With r2SCAN, we obtain for HfCo<sub>12</sub>B<sub>6</sub> (R-3m) a states at the Fermi level of 0.62 per eV per atom.
Calculations on WMnCoIr (Pmmm) with r2SCAN yield a states at the Fermi level of 0.45 per eV per atom.
Calculations on ScNi6Si6 (P6/mmm) with r2SCAN yield a states at the Fermi level of 0.30 per eV per atom.
With r2SCAN, we obtain for MgAg<sub>2</sub>Au<sub>3</sub> (Cmmm) a states at the Fermi level of 0.27 per eV per atom.
Calculations on Er<sub>6</sub>Zn<sub>23</sub>Ge (Fm-3m) with r2SCAN yield a states at the Fermi level of 0.35 per eV per atom.
Calculations on Cs3PaPu2Te6 (C2/m) with r2SCAN+rVV10 yield a states at the Fermi level of 0.89 per eV per atom.
Calculations on Ta<sub>2</sub>VMo<sub>6</sub> (C2/m) with r2SCAN yield a states at the Fermi level of 0.47 per eV per atom.
With r2SCAN, we obtain for Hf<sub>2</sub>RuRh (Pmma) a states at the Fermi level of 0.70 per eV per atom.
Calculations on Zr<sub>5</sub>Rh<sub>6</sub>Zn (Immm) with r2SCAN yield a states at the Fermi level of 0.71 per eV per atom.
Calculations on Sc<sub>3</sub>IrGa<sub>5</sub> (Amm2) with r2SCAN yield a states at the Fermi level of 0.33 per eV per atom.
Calculations on PdInSn (Fmmm) with r2SCAN yield a states at the Fermi level of 0.38 per eV per atom.
With r2SCAN+rVV10, we obtain for AgInCr<sub>4</sub>Te<sub>8</sub> (F-43m) a states at the Fermi level of 0.033 per eV per atom.
With r2SCAN, we obtain for Pd<sub>8</sub>Sn<sub>2</sub>Se (C2/m) a states at the Fermi level of 0.39 per eV per atom.
Calculations on Y<sub>2</sub>Rh<sub>5</sub>AgB<sub>2</sub> (P4/mbm) with r2SCAN yield a states at the Fermi level of 0.44 per eV per atom.
Calculations on Hf<sub>2</sub>ZrCu<sub>6</sub> (P6/mmm) with r2SCAN yield a states at the Fermi level of 0.40 per eV per atom.
With r2SCAN, we obtain for Zr<sub>4</sub>IrSi (P4/mcc) a states at the Fermi level of 1.07 per eV per atom.
Calculations on Y5Pt2Bi (I4/mcm) with r2SCAN yield a states at the Fermi level of 0.80 per eV per atom.
With r2SCAN, we obtain for Bi<sub>4</sub>Mg(P<sub>2</sub>O<sub>7</sub>)<sub>4</sub> (P1) a states at the Fermi level of 0.21 per eV per atom.
With r2SCAN, we obtain for Pt<sub>2</sub>CuZn<sub>6</sub> (C2/m) a states at the Fermi level of 0.26 per eV per atom.
Calculations on CaAg2Ga3 (P6/mmm) with r2SCAN yield a states at the Fermi level of 0.27 per eV per atom.
Calculations on TmRhGe (Pnma) with r2SCAN yield a states at the Fermi level of 0.36 per eV per atom.
With r2SCAN, we obtain for Y3NiAl5 (P-62m) a states at the Fermi level of 0.28 per eV per atom.
Calculations on Ni<sub>2</sub>RuIr<sub>2</sub> (Immm) with r2SCAN yield a states at the Fermi level of 1.21 per eV per atom.
Calculations on SrCaAgSn (F-43m) with r2SCAN yield a states at the Fermi level of 0.55 per eV per atom.